## CmSeBr (P21/c)
r2SCAN+rVV10 shifted to the HSE06 gap results
photon energy hν at the 1 per micron onset of direct absorption: 3.18 eV
calculated absorption threshold measured from the band-gap energy: 0.11 eV
photon energy hν at the 10 per micron onset of direct absorption: 3.28 eV
linear absorption coefficient (direct transitions, 589 nm): 0.00 per μm
η_max of an ideal 0.5 μm thick solar cell (direct transitions only): 2.9 %